Simulation summary

GGA-PBE gives ScFeRh2 in P4/mmm, tetragonal a maximum local magnetic moment of 3.29 Bohr magnetons, a μ_0M_s of 0.00 T, a magnitude of the spin polarisation P at the Fermi energy of 0.0 % and an E(lowest non-FM order) − E(FM) of -20 meV per magnetic atom.
HSE gives α-zinc dichloride a calculated smallest valence-to-conduction band separation at the same k-point of 5.59 eV.